formula & space group & case & theory & electronic DOS in a window of about ±0.2 eV centered on the Fermi energy [states/eV per atom] & strain energy [meV/atom] & uniaxial stress σ (positive in tension) [GPa] \\
\hline
orthorhombic Mo-Ru-Ni compound MoRu3Ni2 & Amm2, orthorhombic & +2% uniaxial strain along [100] & r2SCAN meta-GGA & 1.023 & 6.662 & 8.197 \\